DFT results

germanium dangling bond back-bonded to three germanium atoms near the interface of GeO₂ with Ge(110), located in Ge, interface 2 at a distance of 0.7 Å by HISS (remark: one site in one model; the same calculation in HSE06 failed its lab check on Si and SiC) -> thermodynamic transition level ε(0/-1) relative to the Ge valence band maximum 0.41 eV
interstitial hydrogen near the SiO₂/Ge(001) heterointerface, on the a-SiO₂ side, 1.0 Å from interface 2, bonds: 1 O at charge +1, 1 Ge at charge -1 by HISS (remark: one site in one model; a metastable level in HSE06; its rebonding leaves an atom further out short of a bond; the H stays a proton, with its electrons on the stack's own atoms; its depth differs with its charge; the same calculation in HSE06 missed its lab check) -> thermodynamic transition level ε(0/-1) relative to the Ge valence band maximum 0.45 eV
interstitial hydrogen near the HfO₂/Ge(001) heterointerface, 0.5 Å into the Ge from interface 2, the lower (001) face of Ge against HfO2, bonded to 1 O at charge +1, bonded to 1 O at charge -1 by HISS (remark: one site in one model; one charge is only metastable; its depth differs with its charge; the same calculation in HSE06 missed its lab check) -> thermodynamic transition level ε(+1/0) relative to the Ge valence band maximum 3.63 eV